Calculated properties

DLPNO-CCSD(T)/CBS//B3LYP-D4 plus ωB97M-V/SMD solvation gives the aqueous oxidation of the Si-Si bond of Si(OH)3-SiH3 (a cluster model of silicon) by H2O2 with F⁻ (3 further explicit waters, etchant at 1 mol/L, its parts already together, an alternative to the lowest path found, multistep oxidation) (remark: this method missed its lab check) a Gibbs free energy of activation ΔG‡ at 25 °C for the greatest climb from the reactants or any previously reached minimum of 73.4 kJ/mol.
r2SCAN-D4/SMD//B3LYP-D4 predicts that the aqueous cleavage of the Si-H bond of SiH(SiH3)2-H (a cluster model of silicon) by HO2⁻ (keeping its O-O bond) (3 additional explicit H₂O, etchant at 1 mol L⁻¹, associative reaction path) (remark: this method missed its lab check) has a Gibbs free energy of activation ΔG‡ at 25 °C for the greatest climb from the reactants or any previously reached minimum of 55.4 kJ/mol and a log10 of the reaction rate per bond in 1/s from the Eyring equation at 25 °C with 1 M etchant of 3.1.
ωB97M-V/SMD//B3LYP-D4 gives the aqueous cleavage of the Si-O bond of Si(CH2SiH3)(OH)2-OSiH3 (a cluster model of a low-k film or a silane's monolayer) by H3PO4 (3 additional explicit H₂O, etchant at 1 mol L⁻¹, associative reaction path) (remark: this method missed its lab check) a Gibbs free energy of activation ΔG‡ at 25 °C for the greatest climb from the reactants or any previously reached minimum of 88.4 kJ/mol, a log10 of the reaction rate per bond in 1/s from the Eyring equation at 25 °C with 1 M etchant of -2.7 and a decimal logarithm of the second-order Eyring rate coefficient per bond in dm³ mol⁻¹ s⁻¹ at 25 °C and infinite dilution of -2.7.
LC-ωPBE-D3(BJ)/SMD//B3LYP-D4 gives the aqueous cleavage of the Si-N bond of Si(NH2)2F-NHSiH3 (a cluster model of silicon nitride) by acetic acid (3 additional explicit H₂O, etchant at 1 mol L⁻¹, associative reaction path) (remark: this method missed its lab check; probably overstates the barrier, as another protonated group would leave first; ωB97M-V's Si-N barriers are far below those from measured etch rates) a Gibbs free energy of activation ΔG‡ at 25 °C for the greatest climb from the reactants or any previously reached minimum of 52.5 kJ/mol and a log10 of the reaction rate per bond in 1/s from the Eyring equation at 25 °C with 1 M etchant of 3.6.
DLPNO-CCSD(T)/CBS//B3LYP-D4 plus ωB97M-V/SMD solvation predicts that hydrolytic Si–N scission by the acid H₃O⁺(aq) in a SiF₃-NHSiH₃ cluster representing silicon nitride (3 additional explicit H₂O, etchant at 1 mol L⁻¹, associative reaction path) (remark: this method missed its lab check; probably too high, as the hydronium must stay beside the bond; ωB97M-V's Si-N barriers are far below those from measured etch rates) has a Gibbs free energy of activation ΔG‡ at 25 °C for the greatest climb from the reactants or any previously reached minimum of 62.2 kJ/mol and a log10 of the reaction rate per bond in 1/s from the Eyring equation at 25 °C with 1 M etchant of 1.9.
PBE0-D3(BJ)/SMD//B3LYP-D4 predicts that the aqueous oxidation of the Ge-Si bond of Ge(SiH3)(OH)2-SiH3 (a cluster model of SiGe) by HO2⁻ (2 further explicit waters, etchant at 1 mol/L, an alternative to the lowest path found, multistep oxidation) (remark: this method missed its lab check; rough, as a constrained structure stands in for a saddle; ωB97M-V's barriers for Ge and SiGe are far above those from measured etch rates) has a Gibbs free energy of activation ΔG‡ at 25 °C for the greatest climb from the reactants or any previously reached minimum of 50.0 kJ/mol.
LC-ωPBE-D3(BJ)/SMD//B3LYP-D4 gives the aqueous cleavage of the Si-N bond of Si(OH)3-NH2 (a cluster model of silicon nitride) by water (6 further explicit waters, in pure water, an alternative to the lowest path found, associative path) (remark: this method missed its lab check; ωB97M-V's Si-N barriers are far below those from measured etch rates) a Gibbs free energy of activation ΔG‡ at 25 °C for the greatest climb from the reactants or any previously reached minimum of 45.3 kJ/mol.
ωB97M-V/SMD//B3LYP-D4 predicts that the cleavage of the Si–O bond in the Ti silicate model cluster Si(OH)₃-OTi(OH)₃ by aqueous H₃PO₄ (extra explicit waters: 3, etchant: 1 M, mechanism: associative, path: alternative to the lowest found) (remark: this method missed its lab check; the metal has fewer neighbors than in many solids, so may react far more easily than its film; the metal may hold too few waters; forms with a further bridge, which can be much lower, were left out) has a Gibbs free energy of activation ΔG‡ at 25 °C for the greatest climb from the reactants or any previously reached minimum of 77.8 kJ/mol.
LC-ωPBE-D3(BJ)/SMD//B3LYP-D4 gives the aqueous cleavage of the Si-Si bond of SiH2-SiH2 in the ring SiH2(SiH2)4 (a cluster model of amorphous silicon) by F⁻ (3 further explicit waters, etchant at 1 mol/L, associative path) (remark: this method missed its lab check) a Gibbs free energy of activation ΔG‡ at 25 °C for the greatest climb from the reactants or any previously reached minimum of 99.0 kJ/mol and a log10 of the reaction rate per bond in 1/s from the Eyring equation at 25 °C with 1 M etchant of -4.6.
LC-ωPBE-D3(BJ)/SMD//B3LYP-D4 gives AcOOH-mediated oxidation of the silicon model compound SiH₂F–SiH₃ at its Si–Si bond in water (reactants plus 3 explicit H2O, etchant conc. 1 M, multistep oxidative route) (remark: this method missed its lab check) a Gibbs free energy of activation ΔG‡ at 25 °C for the greatest climb from the reactants or any previously reached minimum of 93.9 kJ/mol and a log10 of the reaction rate per bond in 1/s from the Eyring equation at 25 °C with 1 M etchant of -3.7.
ωB97M-V/SMD//B3LYP-D4 gives aqueous Si-N bond scission in SiF₃-N(SiH₃)₂ (a cluster representing silicon nitride) by H₃PO₄ in the presence of H₃O⁺ (associative route in 1 M pre-associated etchant with 3 extra explicit solvent waters) (remark: this method missed its lab check; ωB97M-V's Si-N barriers are far below those from measured etch rates) a Gibbs free energy of activation ΔG‡ at 25 °C for the greatest climb from the reactants or any previously reached minimum of 35.4 kJ/mol and a log10 of the per-bond transition state theory rate in s⁻¹ at 25 °C with 1 M preformed etchant complex of 6.6.
ωB97M-V/SMD//B3LYP-D4 gives the wet chemical oxidation of the Si-Si bond in silicon (cluster model Si(SiH₃)₂(OH)-SiH₃) by aqueous HO₂⁻ (reactants plus 3 explicit H2O, etchant conc. 1 M, multistep oxidative route) (remark: this method missed its lab check) a Gibbs free energy of activation ΔG‡ at 25 °C for the greatest climb from the reactants or any previously reached minimum of 30.6 kJ/mol, a log10 of the reaction rate per bond in 1/s from the Eyring equation at 25 °C with 1 M etchant of 7.4 and a decimal logarithm of the second-order Eyring rate coefficient per bond in dm³ mol⁻¹ s⁻¹ at 25 °C and infinite dilution of 9.9.